DFT results

r2SCAN predicts that RuTa on top of a-HfSiO4 (remark: a learned potential made the glass; this method failed a lab check: effective work function on HfO₂) has an effective gate work function φm,eff of 4.27 eV.
r2SCAN predicts that PtSr on top of a-HfO2 (remark: a learned potential made the glass; this method failed a lab check: effective work function on HfO₂) has an effective gate work function φm,eff of 3.44 eV.
r2SCAN gives Ba3Au on top of a-ZrO2 (remark: a learned potential made the glass; this method failed a lab check: effective work function on HfO₂) an effective gate work function φm,eff of 3.58 eV.
r2SCAN gives AuSr on top of a-HfO2 (remark: a learned potential made the glass; this method failed a lab check: effective work function on HfO₂) an effective gate work function φm,eff of 3.35 eV.
r2SCAN gives Pt3Cu on top of a-HfO2 (remark: a learned potential made the glass; this method failed a lab check: effective work function on HfO₂) an effective gate work function φm,eff of 4.90 eV.
r2SCAN predicts that AuBa on top of a-SiO2 (remark: a learned potential made the glass) has an effective gate work function φm,eff of 2.91 eV, a separated-electrode WF of 2.31 eV and a W_sep (unrelaxed) of 1.99 J/m2.
r2SCAN gives Pt3Ir on top of a-ZrO2 (remark: a learned potential made the glass; this method failed a lab check: effective work function on HfO₂) an effective gate work function φm,eff of 5.05 eV.
r2SCAN gives AuPt on top of a-ZrO2 (remark: a learned potential made the glass; this method failed a lab check: effective work function on HfO₂) an effective gate work function φm,eff of 4.98 eV.
r2SCAN predicts that La3Pt on amorphous HfO2 (remark: a learned potential made the glass; this method failed a lab check: effective work function on HfO₂) has an effective gate work function φm,eff of 3.30 eV.
r2SCAN predicts that NbTi on top of a-ZrO2 (remark: a learned potential made the glass; this method failed a lab check: effective work function on HfO₂) has an effective gate work function φm,eff of 3.88 eV.
r2SCAN predicts that Hf on amorphous ZrO2 (remark: a learned potential made the glass; this method failed a lab check: effective work function on HfO₂) has an effective gate work function φm,eff of 3.73 eV.
r2SCAN gives TiSi3 on top of a-ZrO2 (remark: a learned potential made the glass; this method failed a lab check: effective work function on HfO₂) an effective gate work function φm,eff of 4.02 eV.
r2SCAN gives Pd3Al on top of a-ZrO2 (remark: a learned potential made the glass; this method failed a lab check: effective work function on HfO₂) an effective gate work function φm,eff of 4.41 eV.
r2SCAN gives MnTa on amorphous Al2O3 (remark: a learned potential made the glass; this method failed a lab check: effective work function on HfO₂) an effective gate work function φm,eff of 4.00 eV.
r2SCAN gives Ba3Pt on top of a-HfO2 (remark: a learned potential made the glass; this method failed a lab check: effective work function on HfO₂) an effective gate work function φm,eff of 3.23 eV.
r2SCAN gives ReTi on top of a-ZrO2 (remark: a learned potential made the glass; this method failed a lab check: effective work function on HfO₂) an effective gate work function φm,eff of 3.84 eV.